Simulation summary

Ni3Zr8IrN8Se8 (space group R-3m), (01-12) facet / r2SCAN / surface energy 0.84 J/m²
NaAlSi2C3 (space group P42/mmc), (101) surface / r2SCAN (remark: may be polar) / surface energy 1.31 J/m²